We ran r2SCAN on r2SCAN+rVV10 geometries on the 180° domain wall parallel to (10-10) in Zn0.750Mg0.250O (wurtzite, P6_3mc) (IDB* (zigzag) domain wall, one random supercell of 216 sites, no configurational averaging) (remark: not checked against measurements) and found that its EDW is 158 mJ/m² and its mean ΔEDW,mig (flat wall, single step) is 216 mJ/m².
When aqueous-phase rupture of the W–O linkage in WO2(OH)-OWO2OH, a cluster mimicking WO3, by HF2⁻ in the presence of NH4⁺ (reactants plus 3 explicit H2O, preformed etchant complex conc. 1 M, incoming group attaches to the metal first) is calculated with ωB97M-V/SMD//B3LYP-D4 (remark: this method missed its lab check; the metal has fewer neighbors than in many solids, so may react far more easily than its film; the metal may hold too few waters; ωB97M-V's barriers on metals are below measured ones; forms with a further bridge, which can be much lower, were left out), the largest free energy barrier at 25 °C measured from the reactants or any preceding minimum is 48.9 kJ mol⁻¹ and the log10 of the reaction rate per bond in 1/s from the Eyring equation at 25 °C with the preassociated etchant complex at 1 M is 4.2.
When the band of the N-H stretch of hydrogen-bonded NH bonded to Hf and Si (one mode per cell) at the reacting site after the step N-H* + Hf(MeCp)2Me(OMe) → N-Hf(MeCp)2(OMe)* + CH4 on β-Si3N4(0001) with 6.0 NH2 and 6.0 NH per nm² (1.5 nm² cell) is calculated with PBEsol (remark: not checked against measurements; the product may have lower forms; rough, from few k-points), the IR intensity per cell summed over both in-plane directions is 550 km/mol.
We ran B2GP-PLYP-D3(BJ)//ωB97X-D3(BJ) on the dipolar dissociation (DD) channel e⁻ + ScOBr → O⁻ + [ScBr]⁺ + e⁻ (gas phase) (remark: not checked against measurements) and found that its Eth (thermochemical, 0 K) is 12.34 eV.
We ran PBEsol on the 180° domain wall on (10-10) in wurtzite MgTe (the zigzag inversion boundary IDB*, at +3% biaxial strain across the polar axis) (remark: not checked against measurements) and found that its EDW is 46.8 mJ/m², its domain-wall migration barrier per unit area is 109.7 mJ/m² and its change in polarization across the domain wall is 79.3 μC/cm².
We ran HSE06 on Zn and Hf co-doped wurtzite GaN (8.33% and 8.33% of cation sites, respectively) (no applied stress, one SQS realization with cell contents Ga40Zn4Hf4N48) (remark: the same calculation in r2SCAN+rVV10 missed its lab check) and found that its in-plane optical dielectric constant (perpendicular to c) is 5.29 and its optical dielectric constant along the c-axis is 5.48.
We ran CCSD(T) with measured sublimation enthalpies and rev-vdW-DF2's formation energy of the solid on the reaction Ir(acac)(CO)2(g) + AlH(CH3)2(g) → IrAl(s) + CH3C(O)CHCCH2(g) + 1/3 CH3CCH(g) + 3 CO(g) + 10/3 H2(g) (acac: acetylacetonate) and found that its reaction enthalpy at 298 K is 2.58 eV.
When a free-standing (100) nanofilm (thickness 3.01 nm) of W (No. 229) (thickness 19 ML, temperature 300 K, current direction [001]) is calculated with r2SCAN (remark: not checked against measurements), the ballistic conductance per unit width at E − EF = -0.2 eV is 24.4 G₀/nm, the ballistic conductance per unit width at E − EF = -0.1 eV is 25.3 G₀/nm, the ballistic conductance per unit width at E − EF = +0.1 eV is 26.2 G₀/nm and the ballistic conductance per unit width at E − EF = +0.2 eV is 24.5 G₀/nm.
When a polycrystalline MnP-type NiSi wire with 1 nm of insulating liner (trench twice as deep as wide, 295 K, diffuse walls, no grain boundaries) is calculated with r2SCAN + a Boltzmann-Landauer line model (remark: not checked against measurements; some of the line model's inputs missed their lab checks), the line resistance (12 nm trench width) is 783 Ω/μm.
We ran ωB97M-V//ωB97X-D3(BJ) on the gas-phase reaction Ru(C2H5)Cp(CO) + SiH3NHSiH3 → RuH(N(SiH3)2)(C2H5)Cp(CO) (second reactant: a molecular model of an imide bridge; surface modeled: silicon nitride) (remark: not checked against measurements) and found that its activation enthalpy at 298 K relative to the separated reactants on the singlet surface is 67.5 kJ mol⁻¹.
We ran r2SCAN on an O atom (bonded to 3 In and 1 Zn; 3.04 Å from the defect) at an O vacancy holding one H (charge +1; as H on metal; the missing O was bonded to 1 In, 1 Ga and 1 Zn; nearest metals Ga at 1.8 Å, Zn at 2.1 Å, In at 2.4 Å, Zn at 3.0 Å and Ga at 3.5 Å) in amorphous InGaZnO4 (remark: not checked against measurements; a learned potential made the glass; includes a lasting rearrangement of the glass; without the cell's charged background, about 0.2 eV higher per unit of positive charge; with the core hole its sign may differ) and found that its initial-state contribution to the O 1s binding energy shift from the average over O atoms in the defect-free film is 0.43 eV and its ΔEB(O 1s, initial state) with respect to the same site in the defect-free cell is 0.17 eV.
We ran HSE06 on interstitial O near the interface of amorphous Al2O3 on amorphous InGaZn4O7 (0.3 Å into the amorphous Al2O3 from interface 2, bonded to 1 Al + 1 O at charge 0, bonded to 2 Al + 1 Ga at charge -2) (remark: one site in one model; not converged with the cell's size; this method missed its lab check; includes rebonding) and found that its mass-weighted displacement ΔQ between charge states 0 and -2 is 14.2 amu^½ Å.
We ran ωB97M-V without VV10//ωB97X-D3(BJ) on gaseous ScH(NHMe)2 (name: hydridobis(methylamido)scandium) and found that its net dipole moment is 1.92 D.
When a surface Zr atom (bonded to 6 O, and to N of the adsorbate; 1.5 Å below the adsorbate-free surface's top heavy atom) beside intact adsorbed SiMe2(NMe2)2 on hydroxylated monoclinic ZrO2(-111), with 4.5 bridging OH per nm² (coverage 0.75 per nm²) is calculated with r2SCAN ΔSCF on r2SCAN+rVV10 geometries (remark: its lab check passed, but had no case like this; a bond of the surface opens; less sure for a transition metal in a compound), the Zr 3d5/2 chemical shift referenced to the substrate's own Zr 3d5/2 line is -0.15 eV, the Zr 3d5/2 XPS shift due to initial-state effects, measured from the substrate's own peak is -0.19 eV and the final-state relaxation term in BE(Zr 3d5/2) − BE(substrate Zr 3d5/2) is 0.04 eV.
When a random distribution of interstitial nitrogen in nickel silicide NiSi2 (No. 225) (defect-to-lattice-site ratio 5.8:100, frozen ions, orientationally averaged) is calculated with LDA + Kubo-Greenwood on PBEsol geometries (remark: not checked against measurements; not fully relaxed), the ρ_res is 107 μΩ·cm and the specific residual resistivity of the defects ρ0/c is 18 μΩ cm per % of sites.
We ran HSE06 on m-HfO2 (P21/c) with Zr on 25% of cation sites, layered dopant ordering in contiguous cation planes normal to the polar-phase c axis (Hf24Zr8O64 supercell, zero stress) and found that its average clamped static dielectric constant is 17.5, its smallest principal component of the clamped static dielectric tensor is 14.7, its intermediate principal value of the clamped static dielectric tensor is 18.0 and its highest principal static k value at fixed strain is 19.8.